Calculated properties

ZrCl (R-3m) was studied in vdW-DF-cx, where its formation energy equals -1.45 eV per atom. Experimentally, ZrCl (R-3m) has a formation enthalpy of -63 kcal/mol (single crystal, 298.15 K).
Within r2SCAN, tetragonal Rh₅AuZn₄ (P4/mmm) is found to have a formation energy of -0.28 eV per atom.
monoclinic Sr₂MgZnF₈ (Cm) was studied in r2SCAN+rVV10, where its formation energy equals -3.75 eV per atom.
Within r2SCAN, CsAuF6 (R-3m) is found to have a formation energy of -1.70 eV per atom.
Er2ScNi2 (R-3) was studied in r2SCAN, where its formation energy equals -0.38 eV per atom.
tetragonal Cs₂Ni₄As₃P (P4mm) was studied in PBE, where its formation energy equals -0.42 eV per atom.
Within r2SCAN, rhombohedral MgGa₂O₄ (R3m) is found to have a formation energy of -2.37 eV per atom.
Within PBE, 1H-CaAlSi (P6̄m2) is found to have a formation energy of -0.39 eV per atom.
rhombohedral CsLiY₂O₄ (R3m) was studied in r2SCAN, where its formation energy equals -2.91 eV per atom.
monoclinic NbReO₆ (C2) was studied in r2SCAN+rVV10, where its formation energy equals -2.19 eV per atom.
Within r2SCAN, tetragonal Y₅Ni₂Tl (I4/mcm) is found to have a formation energy of -0.34 eV per atom.
Within r2SCAN, orthorhombic Ca₂LaVO₆ (Cmc2₁) is found to have a formation energy of -3.28 eV per atom.
Within r2SCAN, orthorhombic UPt₂ (Cmcm) is found to have a formation energy of -0.92 eV per atom.
ThRu3C (Pm-3m) was studied in r2SCAN, where its formation energy equals -0.30 eV per atom.
Within r2SCAN+rVV10, rhombohedral Zr₂Ru₃Sb₂ (R3m) (without spin polarization) is found to have a formation energy of -0.70 eV per atom.
tetragonal NaHf₄P₅ (I4/m) was studied in r2SCAN, where its formation energy equals -1.23 eV per atom.
tetragonal TlPb₂Se₆ (I4/mcm) was studied in r2SCAN+rVV10, where its formation energy equals -0.35 eV per atom.
tetragonal RaAl₄ (I4/mmm) was studied in r2SCAN, where its formation energy equals -0.19 eV per atom.
K2SbF5 (Cmcm) was studied in r2SCAN, where its formation energy equals -2.83 eV per atom.
orthorhombic TiBH (Cmcm) was studied in r2SCAN, where its formation energy equals -0.74 eV per atom.
monoclinic Ni₄SnGe₃ (P2₁/m) was studied in r2SCAN, where its formation energy equals -0.23 eV per atom.
orthorhombic MgPt₃O₆ (Cmmm) was studied in r2SCAN, where its formation energy equals -1.13 eV per atom.
Within r2SCAN, C15 CaNi2 (Fd-3m) is found to have a formation energy of -0.12 eV per atom.
orthorhombic KVO₃·H₂O (Pna2₁) was studied in r2SCAN, where its formation energy equals -1.97 eV per atom.
Within HSE06, rhombohedral LuSF (R3̄m) is found to have a formation energy of -3.11 eV per atom.
Within r2SCAN+rVV10, orthorhombic PbTh₃Si₄O₁₆ (C222) is found to have a formation energy of -3.22 eV per atom.
Mo5Sn (Cmcm) (no spin) was studied in r2SCAN, where its formation energy equals 0.07 eV per atom.
scheelite SrWO4 (I41/a) was studied in r2SCAN, where its formation energy equals -2.89 eV per atom. Experiment gives SrWO4 (I41/a) a formation enthalpy of -398.3 kcal/mol (298 K).
Within r2SCAN+rVV10, BeGaPTe (P3m1) is found to have a formation energy of -0.46 eV per atom.
Within PBE, triclinic Cs₈Sb₂O₉ (P1̄) is found to have a formation energy of -1.44 eV per atom.
Within vdW-DF3-opt2, rucklidgeite (PbBi₂Te₄) is found to have a formation energy of -0.28 eV per atom. Measurements on it find a formation enthalpy of -150 kJ/mol.
hexagonal TiCoGe (P6̄2m) was studied in r2SCAN, where its formation energy equals -0.57 eV per atom.